Calculated properties

InGaZnO₄ in a low-density amorphous state at 5.53 g/cm³, 24 In atoms, quenched, defect-free, sample ID 3; r2SCAN meta-GGA (remark: not checked against measurements; a learned potential made the glass); initial-state ΔBE(In 1s), avg. of the 9 atoms bonded to 5 O vs. avg. of all In: 0.02 eV; initial-state ΔBE(In 1s), avg. of the 13 atoms bonded to 6 O vs. avg. of all In: -0.07 eV